With r2SCAN, we obtain for one additional H atom incorporated in an amorphous Ti37Al27C36 matrix (mean over cells, without zero-point energy) (remark: not checked against measurements; for H in metallic glasses such barriers are mostly above the measured ones; a learned potential made the glass) an activation energy of permeability (per atom, from H2 gas) of 0.55 eV and a diffusivity activation energy (Ea) of 1.03 eV.
Calculations on one additional F atom incorporated in an amorphous W2N matrix (mean over cells, without zero-point energy) with r2SCAN (remark: not checked against measurements; a cell of the glass isn't fully settled; leaves out a cell with no converged saddle; for H in metallic glasses such barriers are mostly above the measured ones; a learned potential made the glass) yield an activation energy of permeability (per atom, from F2 gas) of -0.15 eV.
Calculations on one additional H atom incorporated in an amorphous Ti35Al15N50 matrix (in one cell, at the highest saddle of the easiest endless path, with nearby atoms Ti 1.69, Al 1.88, N 2.06 Å away, without zero-point energy) with RPBE on rescaled r2SCAN geometries (remark: not checked against measurements; one hop may have a higher saddle; for H in metallic glasses such barriers are mostly above the measured ones; a learned potential made the glass) yield an activation energy of permeability (per atom, from H2 gas) of 1.42 eV and a diffusivity activation energy (Ea) of 1.84 eV.
Calculations on an extra H atom in amorphous Cu50Zr50 (mean over cells, without zero-point energy) with RPBE on rescaled r2SCAN geometries (remark: the same calculation in r2SCAN missed its lab check on diffusion barriers; for H in metallic glasses such barriers are mostly above the measured ones; a learned potential made the glass) yield an activation energy of permeability (per atom, from H2 gas) of -0.16 eV and a diffusivity activation energy (Ea) of 0.54 eV.
Calculations on one additional Cl atom incorporated in an amorphous Ta2N matrix (in one cell, at the highest saddle of the easiest endless path, with nearby atoms Ta 2.33, Ta 2.45, Ta 2.54, N 2.55, N 2.59, Ta 2.77, Ta 2.79 Å away, without zero-point energy) with r2SCAN (remark: not checked against measurements; a saddle's energy may be too low, if the glass itself settled; an unconverged hop may be higher; for H in metallic glasses such barriers are mostly above the measured ones; a learned potential made the glass) yield an activation energy of permeability (per atom, from Cl2 gas) of 2.43 eV.
With RPBE on rescaled r2SCAN geometries, we obtain for one additional F atom incorporated in an amorphous Ta4N5 matrix (mean over cells, without zero-point energy) (remark: not checked against measurements; an unconverged hop may be higher; for H in metallic glasses such barriers are mostly above the measured ones; a learned potential made the glass) an activation energy of permeability (per atom, from F2 gas) of -0.83 eV.
Calculations on one additional N atom incorporated in an amorphous Ta2N matrix (in one cell, at the highest saddle of the easiest endless path, with nearby atoms Ta 1.98, Ta 2.01, Ta 2.01, Ta 2.02 Å away, without zero-point energy) with RPBE on rescaled r2SCAN geometries (remark: not checked against measurements; exchange with the host's own atoms wasn't searched, and may be easier; for H in metallic glasses such barriers are mostly above the measured ones; a learned potential made the glass) yield an activation energy of permeability (per atom, from N2 gas) of 0.06 eV and a diffusivity activation energy (Ea) of 1.76 eV.
Calculations on one additional O atom incorporated in an amorphous Ti42Si8N50 matrix (in one cell, at the highest saddle of the easiest endless path, with nearby atoms Ti 1.88, Ti 2.02, Si 2.25 Å away, without zero-point energy) with r2SCAN (remark: not checked against measurements; for H in metallic glasses such barriers are mostly above the measured ones; a learned potential made the glass) yield an activation energy of permeability (per atom, from triplet-state O2 gas) of -1.82 eV and a diffusivity activation energy (Ea) of 3.14 eV.
Calculations on one additional O atom incorporated in an amorphous Ir45Ta55 matrix (in one cell, at the highest saddle of the easiest endless path, with nearby atoms Ta 2.01, Ta 2.04, Ta 2.12, Ir 2.21 Å away, without zero-point energy) with r2SCAN (remark: not checked against measurements; for H in metallic glasses such barriers are mostly above the measured ones; a learned potential made the glass) yield an activation energy of permeability (per atom, from triplet-state O2 gas) of -1.42 eV.
With r2SCAN, we obtain for one additional N atom incorporated in an amorphous WSi2 matrix (in one cell, at the highest saddle of the easiest endless path, with nearby atoms Si 1.79, Si 1.83, W 2.13, W 2.16 Å away, without zero-point energy) (remark: not checked against measurements; for H in metallic glasses such barriers are mostly above the measured ones; a learned potential made the glass) an activation energy of permeability (per atom, from N2 gas) of 1.22 eV and a diffusivity activation energy (Ea) of 2.32 eV.
Calculations on one additional N atom incorporated in an amorphous W2N matrix (in one cell, at the highest saddle of the easiest endless path, with nearby atoms W 1.96, W 2.00, W 2.25, W 2.30, W 2.33 Å away, without zero-point energy) with RPBE on rescaled r2SCAN geometries (remark: not checked against measurements; exchange with the host's own atoms wasn't searched, and may be easier; for H in metallic glasses such barriers are mostly above the measured ones; a learned potential made the glass) yield an activation energy of permeability (per atom, from N2 gas) of 0.77 eV and a diffusivity activation energy (Ea) of 1.70 eV.
Calculations on one additional O atom incorporated in an amorphous Ru37Ta37N26 matrix (mean over cells, without zero-point energy) with r2SCAN (remark: not checked against measurements; an unconverged hop may be higher; for H in metallic glasses such barriers are mostly above the measured ones; a learned potential made the glass) yield an activation energy of permeability (per atom, from triplet-state O2 gas) of -0.97 eV and a diffusivity activation energy (Ea) of 2.46 eV.